| Formula | Symmetry | System | Functional | Remark | Result |
|---|---|---|---|---|---|
| stepped silicon (001)-(2×1) surface, rebonded SB edge structure, all other surface sites capped by H | - | reaction C2H2(g) → C2H2* (addition to dangling bonds; one C atom bonds to each site) at two neighbouring rebonded atoms at a step's foot (bare Si and bare Si), 4.73 nm² supercell | rev-vdW-DF2//r2SCAN+rVV10 | r2SCAN+rVV10 missed its lab check on barriers; a barrierless path may exist; its electronic state is in doubt | surface reaction barrier from the adsorbed reactant, E_act -0.13 eV; energy of the transition state above the separated reactants -1.02 eV; Ea,rev 2.28 eV; energetic span of the reaction path (largest rise from any state to a later one) 0.00 eV |
| N-terminated NaCl-type TaN(111)/fcc Al(111) heterostructure | - | stacking from bottom to top, 13:16 coincidence cell, strain ≤ 0.4%, close-packed rows rotated by 14° from one crystal to the next | DFT (r2SCAN) | an idealized interface | interlayer spacing (between the lower TaN and the upper Al) 1.85 Å; shortest N–Al distance across the interface between the lower TaN and upper Al slabs 1.86 angstrom; shortest Ta–Al distance across the interface between the lower TaN and upper Al slabs 3.34 angstrom |
| HF adsorbed on Si/Ti-terminated Ti5Si3(0001) | - | - | RPBE//rev-vdW-DF2 | the same calculation in rev-vdW-DF2 missed its lab check on binding energies; the program warned about an electronic state | ΔG_ads (harmonic approximation, 200 °C, 10 Pa) 0.74 eV; ΔG_ads (harmonic approximation, 300 °C, 10 Pa) 0.95 eV; ΔG_ads (harmonic approximation, 400 °C, 10 Pa) 1.16 eV |
| dried a-SiO2 surface (strained, exposed Si, 1.4 free OH nm⁻²) | - | band of the Si-O stretch of OH bonded to Si (mixed with the motion of the slab's own bonds; one mode per cell) at the reacting site before the step O-H* + SiMe3(NMe2) → O-SiMe3* + HNMe2, 1.5 nm² surface cell | DFT-PBEsol | not checked against measurements; one small patch, and a learned potential made the glass | out-of-plane IR intensity per cell 20 km/mol |
| monoclinic HfO2 | P21/c | Zr on Hf's site next to interstitial O, charge +2, C1 symmetry, atom: the defect's O, with 2 O and 2 Hf as neighbours | HSE06 at r2SCAN's lattice | - | Einstein wavenumber ν̃_E in the stiffest direction with the remaining atoms held fixed 720 1/cm |
| loss of CO from gas-phase MoCl(CO)4⁺ to form MoCl(CO)3⁺ | - | - | ωB97M-V//ωB97X-D3(BJ) | not checked against measurements; far from the other functionals; a ground state's spin is unsure | D(0 K) 1.15 eV |
| amorphous Si3N4 surface with 4.3 NH2 nm⁻² and 4.3 NH nm⁻² | - | reaction [C5H7O2]* + Mo(NMe2)4 → NMe2* + [C5H7O2]Mo(NMe2)3 (Mo(NMe2)4 = tetrakis(dimethylamido)molybdenum) at a full inhibitor layer of acetylacetone (enol) (bound by Hacac + NH2* → C5H7O2* + NH3; 3.4 per nm²), in-plane cell area 1.16 nm², pressure of the gas 10 Pa | transition-state theory on optB88-vdW//r2SCAN+rVV10 | not checked against measurements; from a constrained structure, not a true saddle; its edge-sharing tetrahedra may be unusually reactive; one patch of a glass that a learned potential made; the final products' energy is unknown; the slab has a lower form; with estimated vibrations | log10(net TOF / s⁻¹) at 150 °C, without competing reactions -55.0; log10(net TOF / s⁻¹) at 250 °C, without competing reactions -45.1; log10(net TOF / s⁻¹) at 350 °C, without competing reactions -38.3 |
| reaction CoCp(CO)2(g) + 2 SiH4(g) → CoSi2(s) + 5/2 C2H2(g) + 2 CO(g) + 4 H2(g) | - | - | optB88-vdW//rev-vdW-DF2 | this method missed its lab check, putting depositions too far uphill | E_elec(products) − E_elec(reactants) 5.30 eV; reaction free energy at 200 °C with each gas at 1 bar 1.32 eV; reaction free energy at 300 °C with each gas at 1 bar 0.58 eV; reaction free energy at 400 °C with each gas at 1 bar -0.17 eV |